Computed values

* cubic SrNbO₃: DFT (r2SCAN) ħω_p (minimum over directions) 4.83 eV, maximum plasma frequency over all directions 4.83 eV, rms Fermi velocity 7.00 10⁵ m/s, resistivity–MFP product 14.7 10⁻¹⁶ Ω m², (ρλ)_min (best transport axis) 14.7 10⁻¹⁶ Ω m², worst-axis ρλ product 14.7 10⁻¹⁶ Ω m²